Simulation summary

Zn at the Σ7 (321)[-111] symmetric tilt grain boundary in fcc Cu (substituting for Cu, 4.18 solute atoms per nm²) was studied in r2SCAN + Landauer transport (remark: this method missed its lab check on pure metals' clean boundaries; may not be converged), where its change in specific resistance relative to the clean grain boundary equals -0.024 fΩ m², its specific resistance equals 0.133 fΩ m², its average reflection probability R equals 13.2 % and its Landauer–Büttiker conductance per unit area equals 0.9934 ×10¹⁵ S/m². The etch step (*O)3Si(OCH3) + H2O(g) → (*O)3Si(OH) + CH3OH(g) (H2O replacing OCH3) on (101) face of α-cristobalite SiO₂ carrying 4.9 OCH₃ per nm² (simulation cell of 1.63 nm²) was studied in r2SCAN+rVV10, where its length of the newly formed Si–O bond in the product equals 1.62 Å. Within RPBE-D3(0) on r2SCAN+rVV10 geometries, one Si atom on free-standing graphene with a four-atom hole (one C and its three neighbours) (in its as-landed position) (remark: bonds of the sheet break open; the spin state depends on the k-mesh) is found to have a net spin magnetisation of 0.86 Bohr magnetons. The recoil ejection of Cl from the surface of initially clean Al(111) with 10.9 Cl atoms added per nm² (Cl recoil perpendicular to and away from the surface, outermost site, 1 Cl–Al surface bond, cell area 0.83 nm², 0 K) was studied in r2SCAN molecular dynamics (remark: not checked against measurements), where its outward kinetic energy of escaped chlorine (estimated, 6.867 eV recoil) equals 0.60 eV and its outward kinetic energy of escaped chlorine (estimated, 7.287 eV recoil) equals 1.22 eV. Within ωB97X-D3(BJ), the transition state for the protolysis reaction RhF₆ + CH₃C(O)OH → Rh(CH₃C(O)O)F₅ + HF in the gas phase (multiplicity 4) is found to have an imaginary frequency magnitude of 130 cm⁻¹, a Hirshfeld fragment charge (first reactant) of -0.33 e and a sum of atomic spin populations over the first reactant of 2.00. Within LDA on r2SCAN+rVV10 geometries, a slab model of the tetragonal HfO₂ (101) surface (P42/nmc, free-standing, 5 cation layers) (hkl in the 3.6 × 3.6 × 5.2 Å cell setting, O → 2 F substitution at a coverage of 2 per 45 Å² on each surface) (remark: not checked against measurements; the bare film is only metastable; it may have no barrier to the lower form; only metastable) is found to have a surface reaction energy for HF on the bare film, per O swapped for 2 F with H₂O eliminated (negative if downhill) of -2.206 eV. one additional Ni atom in an amorphous SiOₓ network with x = 1.5 (q = +1, EF = Eg/2 above the VBM, average of the lowest-energy sites of all cells) was studied in r2SCAN (remark: not checked against measurements; the glass is a bond-switching model), where its solution energy relative to bulk Ni equals 2.72 eV and its formation energy with μ_Ni set to the energy of an isolated Ni atom equals -1.87 eV. Within r2SCAN, fluorine interstitial defect in amorphous In-Ga-Zn oxide of metal composition In:Ga:Zn = 3:1:2 (net charge -1, threefold-coordinated fluoride, F–In distances 2.27, 2.28, 2.44 Å) (remark: a learned potential made the glass) is found to have a highest harmonic vibrational frequency of the defect atoms (host fixed) of 309 cm⁻¹ and a net atomic charge of that F from Bader analysis of -0.81 e. An O atom (bonded to 2 Ga and 1 Zn; 2.91 Å from the defect) at an O vacancy holding one H (charge -1; as H on metal; the missing O was bonded to 2 In and 1 Ga; nearest metals Zn at 1.6 Å, Ga at 1.7 Å, In at 2.3 Å, In at 2.5 Å and In at 3.7 Å) in amorphous In-Ga-Zn oxide (In:Ga:Zn = 1:2:1) was studied in r2SCAN (remark: such values missed their lab check; a learned potential made the glass; metals trap two of the electrons, and in HSE06 such forms are almost never as stable as charge +1), where its C_Q(¹⁷O) equals -5.13 MHz and its asymmetry ηQ of the quadrupole coupling tensor equals 0.71. EtOH adsorbed on bare anatase TiO2(001) (coverage 0.78 per nm², reacted: split into C2H5O (on Ti) and H (on O), 1 O-H bond opened) was studied in RPBE-D3//r2SCAN+rVV10 (remark: the real surface's reconstruction is left out; the surface is metastable, as it has a lower form; other products may be lower), where its reactive chemisorption energy, gas-phase reference (negative = exothermic) equals -2.06 eV. Within rev-vdW-DF2, the band of the Ge-H stretch of GeH bonded to three Ge (the higher in wavenumber of 2 such; 2 modes per cell) at the reacting site after the step Ge-H* + SiMe3(NMe2) → Ge-SiMe3* + HNMe2 on H-terminated Ge(111) (one H per surface Ge atom) (in-plane cell area of 1.2 nm²) (remark: not checked against measurements; the product may have lower forms) is found to have an out-of-plane IR intensity per cell of 39 km/mol. A Ga atom (neighbours O at 1.83, 1.88 and 1.90 Å; H at 1.56 Å; nearest metal Ga at 3.00 Å; 1.56 Å from the defect) at interstitial H (charge -1; as H on metal; nearest metals Ga at 1.6 Å, Ga at 2.7 Å, Zn at 3.0 Å, Zn at 3.0 Å and Ga at 3.1 Å) in gallium zinc oxide (amorphous, 2 Ga per 1 Zn) was studied in r2SCAN (remark: not checked against measurements; a learned potential made the glass; usually not the lowest form at this charge; without the cell's charged background, about 0.2 eV higher per unit of positive charge; with the core hole its sign may differ), where its initial-state Ga 1s binding energy relative to the average for gallium in the defect-free film equals -0.40 eV and its initial-state chemical shift of the Ga 1s XPS binding energy from the same atom's defect-free value equals -0.18 eV. Within RPBE//rev-vdW-DF2, the reaction of 1,3-cyclohexadiene (chd*) to cyclo[CH₂CHCHCHCHCH]* + H* on C₂H₅-covered Ru(0001) with 4.9 C₂H₅ per nm² (1.02 nm² cell, chd: 1,3-cyclohexadiene) (remark: the layer has a lower arrangement that the search missed; the layer rearranges into a higher form than its reference, and a lower one may exist; the search may have missed a lower arrangement of the layer; any barrier to entering the layer is left out) is found to have an apparent activation energy relative to the gas-phase reactant of 2.02 eV. Within rev-vdW-DF2, the reaction MoO2* → MoO* + O* on Mo(110) precovered with 7.1 C per nm² (1.12 nm² cell) (remark: the layer has a lower arrangement that the search missed; the surface itself rearranges; the search may have missed a lower arrangement of the layer; may include a further rebuilding of the surface) is found to have a Mo-O bond length in the transition state (breaking bond) of 4.00 Å, a ν‡ (magnitude of the imaginary frequency, fixed slab) of 124 cm⁻¹, a net Bader charge on the adsorbate in the activated complex of -1.07 e and a ZPE correction to the forward barrier of -0.02 eV. Within r2SCAN+rVV10, the band of the C-H stretch of CH bonded to C and Si (2 modes per cell) at the reacting site after the step C2H2(g) → C2H2* (at the two atoms of one dimer (bare Si and bare Si)) on Si(001)-2×1 with adsorbed H on all spectator sites (in-plane cell area of 2.4 nm²) (remark: not checked against measurements; the product may have lower forms) is found to have an out-of-plane IR intensity per cell of 16 km/mol. Within r2SCAN with semicore states, an O atom (bonded to 1 Ga and 3 Zn at 1.89 to 2.08 Å) in gallium zinc oxide (amorphous, 1 Ga per 5 Zn) (quenched structure 5, no defects) (remark: such values missed their lab check; a learned potential made the glass) is found to have a C_Q(¹⁷O) of -3.05 MHz.